According to r2SCAN+rVV10//rev-vdW-DF2, the reaction AlH(CH3)2I* → Al(CH3)2I* + H* on Al-terminated θ-CuAl2(001) (remark: the same calculation in rev-vdW-DF2 missed its lab check) has an Ea from the adsorbed reactant of 0.38 eV.
According to r2SCAN, an O atom (bonded to 2 Ga and 1 Zn; 3.05 Å from the defect) at an O vacancy (charge 0; the missing O was bonded to 1 In, 1 Ga and 1 Zn; nearest metals Zn at 1.7 Å, In at 1.7 Å, Ga at 2.8 Å, In at 3.1 Å and Ga at 3.3 Å) in amorphous InGaZnO4 of low density (5.24 g/cm³) (remark: such values missed their lab check; a learned potential made the glass) has a nuclear quadrupole coupling constant C_Q of ¹⁷O of 5.05 MHz and an asymmetry parameter η of the electric field gradient tensor of 0.67.
According to ωB97X-D3(BJ), gaseous AlMe2(acac)⁻ (doublet, anion of: (acetylacetonato)dimethylaluminium) has an E_ZPE of 4.947 eV.
At the PBEsol on rescaled r2SCAN geometries level, an unsupported (111) film with a thickness of 1.78 nm, made of cubic Ir (iridium) (space group Fm3̄m) (number of atomic layers: 8, T: 300 K, transport axis: [12̄1]) (remark: not checked against measurements) shows a ballistic conductance per unit width of 38.3 G₀/nm, an area-normalized ballistic conductance of 1.68 ×10¹⁵ S/m², a ballistic conductance per area normalized to the bulk value of 0.828 and a σ/σ_bulk in the constant relaxation time approximation with τ = τ_bulk of 0.713.
At the HISS level, an O vacancy with 2 N in place of 2 O beside it near the interface of amorphous Al2O3 on bixbyite In2O3(001) (0.0 Å into the bixbyite In2O3 from interface 1) (remark: one site in one model; includes a wider rearrangement of the stack; the same calculation in HSE06 missed its lab check) shows an E(+4/+3) − EV in bixbyite In₂O₃ of 3.32 eV.
According to r2SCAN on r2SCAN+rVV10 geometries, the reaction Si-C + H2 → Si-H + H-C of one molecule with one Si-C bond in hydrogenated amorphous silicon carbonitride (SiCN:H) with 39% H (modelled as Si36N22C28H54) (lowest found in a search over such bonds) (remark: barely checked against measurements; the glass is a bond-switching model; probably about 0.2 eV too low, to judge by coupled cluster on molecules) has an energy of the transition state with respect to the separated reactants (free molecule and glass) of 1.84 eV.
According to LAK on r2SCAN geometries, an O atom (bonded to 3 In and 1 Zn at 1.97 to 2.22 Å) in amorphous In-Ga-Zn-O (In:Ga:Zn = 1:1:2) (pristine, quenched model 4) (remark: such values missed their lab check; a learned potential made the glass) has a nuclear quadrupole coupling constant C_Q of ¹⁷O of -2.81 MHz.
According to RPBE ΔSCF on r2SCAN+rVV10 geometries, a Si atom (bonded to 4 Mo of the surface) of reacted SiCl2 (split into Si (on Mo) and 2 × Cl (on Mo)) on adsorbate-free Mo (110) facet (areal coverage of 0.89 per square nanometer) (remark: not checked against measurements; other products may be lower) has a XPS chemical shift of Si 2p3/2 vs. Si bonded to 2 Cl in SiCl₂(g) (adsorbate-free surface work function added) of -6.41 eV.
At the r2SCAN on HSE06 geometries level, a magnesium divacancy (Va_{Mg}–Va_{Mg}) in cubic MgO (magnesia) (space group Fm3̄m) (charge -2, spin 1, about D2h symmetry, nucleus: Mg with 6 O at 2.01 to 2.16 Å, 2.04 Å from the atom with the most spin, mean of 4 alike) (remark: the isotropic part lacks core polarization) shows a ²⁵Mg isotropic hyperfine coupling constant of 1.45 MHz and a b(²⁵Mg) = (A∥ − a)/2 of -0.32 MHz.
According to ωB97M-V/SMD//B3LYP-D4 with no outer waters, the stepwise complex formation equilibrium [NiF₂(H₂O)₄] + F⁻ ⇌ [NiF₃(H₂O)₃]⁻ + H₂O in aqueous medium (remark: this method missed its lab check; the method's mean absolute error on like measurements is 8.1 log units) has a lg K for complex formation at 25 °C of 7.7 and a ΔG° of reaction at 25 °C of -43.9 kJ/mol.
According to HSE06, P on Se's site beside a vacancy of Se across the layer in free-standing monolayer 2H-WSe2 (remark: not checked against measurements) has a formation energy when neutral (from black P and solid Se) of 4.28 eV.
According to r2SCAN, Zn-site-doped ZnO (P63mc, [Ge]/([Ge]+[Zn]) = 6.25%, N_Ge = 2.6×10²¹ cm⁻³) (periodic dopants in the neutral charge state, lattice vectors of the r2SCAN-relaxed undoped host) (remark: not checked against measurements) has an average linear lattice expansion if the cell were free to relax of 0.453 %, a stress-free strain along c of 1.532 %, an eigenstrain perpendicular to the c axis of -0.087 %, a fractional lattice constant change divided by dopant number density of 1.71 Å^3 and a calculated lattice-strain contribution to the doping-induced band gap change of -0.040 eV.
At the r2SCAN+SOC level, orthorhombic Ca₂Pd₂Ge (space group Fdd2) (r2SCAN-optimized geometry with lattice parameters c < a < b) shows a product of bulk resistivity and electron mean free path for current along a, with constant mean free path of 49.3 ×10⁻¹⁶ Ω m², a ρλ along the b axis at constant λ of 38.6 ×10⁻¹⁶ Ω m², a (ρ₀λ)_c, constant mean free path of 138 ×10⁻¹⁶ Ω m² and a resistivity scaling figure of merit ρλ (constant-λ approximation, from orientation-averaged σ) of 56.1 ×10⁻¹⁶ Ω m².
According to HSE06 ΔSCF on r2SCAN+rVV10 geometries, an Al atom (in C2H5Al; bonded to C, and to 2 O of the surface) of the adsorbed product of the step O-H* + O-AlEt2* → (O)2AlEt* + C2H6 (earlier: AlEt3 monomer binds at O-H and loses Et as C2H6) on a-SiO₂ (4.1 OH/nm²) (areal coverage of 0.69 per square nanometer) (remark: its lab check passed, but had no case like this; one small patch, and a learned potential made the glass; the surface is metastable, as it has a lower form; its calibration, in a metal, may not carry over; the product may have lower forms) has an Al 2p3/2 binding energy (referenced to the vacuum level of the adsorbate-free surface, calibrated to one measured line) of 80.58 eV.
At the binary-encounter-Bethe (BEB) theory on Hartree-Fock orbitals with an ωB97M-V threshold level, gaseous NbEtF4 (name: ethyltetrafluoroniobium) (remark: not checked against measurements; Hartree-Fock's electronic state may differ from DFT's) shows an electron-impact ionisation rate coefficient for Maxwellian electrons at kT = 2 eV of 8.1e-17 m³/s, an electron-impact ionisation rate coefficient for Maxwellian electrons at kT = 3 eV of 8.6e-16 m³/s, an electron-impact ionisation rate coefficient for Maxwellian electrons at kT = 5 eV of 7.7e-15 m³/s and an electron-impact ionisation rate coefficient for Maxwellian electrons at kT = 10 eV of 5.5e-14 m³/s.
According to LAK on r2SCAN geometries, an In atom (bonded to 6 O at 2.06 to 2.40 Å) in amorphous In2O3 (defect-free, quenched sample 4) (remark: such values missed their lab check, which had only other elements; a learned potential made the glass; the sign means little, as η is near 1) has a C_Q (e²qQ/h) of ¹¹⁵In of 242 MHz.
At the RPBE//r2SCAN+rVV10 level, the etch step (*Si)(*SiH)SiF2 + HF(g) + NH3(g) → (*SiH)SiF3 + *SiH + NH3(g) (HF breaking the Si-Si back bond, with NH3 as the proton's relay; once the site has reacted with 1 HF) on (110)-oriented silicon in which every top surface atom carries one H atom (in-plane cell area of 1.25 nm²) (remark: r2SCAN+rVV10 missed its lab check on barriers) shows an activation barrier (from an intermediate) of -0.04 eV, a ΔE‡ measured from the separated reactants of -0.24 eV, a backward barrier from the surface-bound products of 1.36 eV and a ΔE_overall (maximum of later-state minus earlier-state energy, incl. desorption) of 0.28 eV.
At the DD-PBE0 level, molecular O₂ at an interstitial site in a-In-Zn-O (In:Zn atomic ratio 1:1) (at a site beside a void where it rests at charge 0 as a triplet O2 molecule, with O bonded to Zn at 2.39 Å, and O bonded to Zn at 2.46 Å, Fermi level at the conduction band minimum, against O2 gas) (remark: a learned potential made the glass; not checked against measurements, and a related check on crystals missed; without dispersion; one site in one model) shows a formation energy in charge state 0 of 1.45 eV and a formation energy in charge state -1 of 0.53 eV.
According to r2SCAN with a full core hole, an O atom (of a hydroxyl; neighbours Ga at 1.96 Å (which has 4 O), In at 2.28 Å (5 O), In at 2.35 Å (5 O); H at 0.972 Å; 0.97 Å from the defect) at interstitial H (charge +1; as a hydroxyl; nearest metals Ga at 2.4 Å, In at 2.7 Å, In at 2.7 Å, Ga at 2.9 Å and Ga at 3.1 Å) in amorphous In-Ga-Zn-O (In:Ga:Zn = 4:1:1) (remark: such values missed their lab check; a learned potential made the glass) has an O K-edge NEXAFS onset shift referenced to the same atom without the defect of 2.14 eV and an O K-edge absorption centroid shift relative to the same atom without the defect of 0.83 eV.
At the optB88-vdW//rev-vdW-DF2 level, the reaction SiHCl3* → SiCl3* + H* on Rh(111) (remark: the same calculation in rev-vdW-DF2 missed its lab check; it probably has a faster way to split; no saddle, as the path falls straight to the products) shows a barrier along the proposed path, relative to the adsorbed reactant of 0.12 eV and an energy of the highest point on the proposed path relative to the gas-phase reactant of -0.52 eV.
At the r2SCAN+rVV10 level, the reaction SiCl4(g) → SiCl3* + Cl* (dissociative adsorption; SiCl3 goes to the C atom and Cl to the Si atom) at an atom of a step's edge and the lower terrace's nearest (bare Si and bare C) on otherwise hydrogen-covered (0001̄) face of 4H-SiC with bilayer steps (surface supercell of 2.62 nm²) shows a zero-point vibrational energy (ZPVE) correction to the barrier height, measured from the adsorbed state of 0.03 eV, a difference in zero-point energy between the transition state and the separated reactants of 0.03 eV, a ΔE_ZPE of adsorption, prior to reaction of 0.01 eV and a change in zero-point energy from the separated reactants to the product of 0.03 eV.
According to ωB97X-D3(BJ), gaseous MnI3⁺ (sextet, rearranged, cation of: manganese triiodide) has a mode 1 harmonic frequency (6 modes sorted low to high) of 21 1/cm, a mode 2 harmonic frequency (6 modes sorted low to high) of 34 1/cm, a mode 3 harmonic frequency (6 modes sorted low to high) of 108 1/cm, a mode 4 harmonic frequency (6 modes sorted low to high) of 109 1/cm, a mode 5 harmonic frequency (6 modes sorted low to high) of 239 1/cm and a mode 6 harmonic frequency (6 modes sorted low to high) of 343 1/cm.
At the RPBE//rev-vdW-DF2 level, the reaction AlH(CH3)2Cl* → AlH(CH3)2* + Cl* on Al/Ir-terminated IrAl(110) (remark: this method puts whole depositions too far uphill; a bond is so stretched that an adsorbate may be little more than its pieces) shows an energy change of the surface reaction, each species adsorbed on its own of 0.14 eV.
According to r2SCAN with semicore states, a Ga atom (bonded to 4 O at 1.80 to 1.89 Å) (the higher in coupling of 2 such) in amorphous In-Ga-Zn-O (In:Ga:Zn = 2:2:1) (pristine, quenched model 4) (remark: such values missed their lab check; a learned potential made the glass) has a NQCC C_Q for Ga-71 of -18.2 MHz.
According to rev-vdW-DF2, Al(Me-amd)Cl₂ on Al₃Sc(111) terminated by both Al and Sc (Me-amd: N,N'-dimethylacetamidinate) (remark: a pose with a barely broken bond is lower; some starts fell apart, so it may be short-lived) has a ΔZPE of adsorption of 0.01 eV, a Δφ on adsorption at 1.16 nm² per adsorbate of -0.41 eV and an ω_max of the adsorbate (harmonic) of 3074 1/cm.
At the RPBE//rev-vdW-DF2 level, the surface reaction cyclo[C(CHCH₃)CHCH(O)CHCH](ads) → cyclo[C(CCH₃)CHCH(O)CHCH](ads) + H(ads) on Ru(101̄1) (remark: not checked against measurements) shows an energy change of the surface reaction, each species adsorbed on its own of -0.20 eV.
At the PBE0-D3(BJ)//ωB97X-D3(BJ) level, the gas-phase dissociation AcOEt → CH3CH2OCO + CH3 (parent molecule: ethyl acetate) (remark: not checked against measurements) shows a bond strength (BDE, 0 K) of 3.92 eV.
At the r2SCAN+rVV10 level, a SrTiO₃–LaScO₃ perovskite superlattice with (111) orientation (layer thicknesses of 3 and 1 cation planes, stress-free P1 structure) (remark: not checked against measurements; its symmetry isn't settled) shows an effective number of neighbours coordinating lanthanum of 8.6, a largest deviation of La from its ideal lattice site of 0.14 Å, a mean Ti–X distance (X = bonded atom) of 1.953 Å, a minimum Ti bond distance d_min of 1.880 Å, an effective number of neighbours coordinating titanium of 5.8 and a largest deviation of Ti from its ideal lattice site of 0.09 Å.
At the optB88-vdW//rev-vdW-DF2 level, the reaction SiCl2I2* → SiCl2I* + I* on Si/Ti-terminated C54-TiSi2(131) (axes a < b < c) (remark: the same calculation in rev-vdW-DF2 missed its lab check; an adsorbate has partly split; it probably has a faster way to split) shows an Ea from the adsorbed reactant of 0.00 eV.
According to scalar-relativistic r2SCAN, the isolated neutral In–Sb diatomic system (μ < 0 if Sb is δ−, lowest-energy electronic solution found) has a dipole at 0.35 Å internuclear separation of -1.06 D, a dipole at 0.4 Å internuclear separation of -1.22 D, a dipole at 0.45 Å internuclear separation of -1.41 D, a dipole at 0.5 Å internuclear separation of -0.63 D, a dipole at 0.6 Å internuclear separation of -0.79 D and a dipole at 0.7 Å internuclear separation of 0.34 D.
At the CCSD(T)//ωB97X-D3(BJ) level, the gas-phase dissociative ionization e⁻ + LaMe2 → LaMe⁺ + CH3 + 2 e⁻ (remark: not checked against measurements) shows a reaction threshold energy from thermochemistry at 0 K of 7.95 eV.
According to PBEsol, Nb- and N-doped o-HfO₂ (Pca2₁), Nb on 6.25% of cation sites and N on 3.12% of anion sites (zero stress, single Hf₃₀Nb₂O₆₂N₂ SQS, homogeneous polarization switching via Pbcm, O ions crossing the cation planes) (remark: not checked against measurements) has a barrier height for polarization switching of 163.4 meV per formula unit, a ΔE(reversed − initial), same dopant site occupancy of 5.5 meV per formula unit and a Psp (half the switching charge along c) of 67.3 μC cm⁻².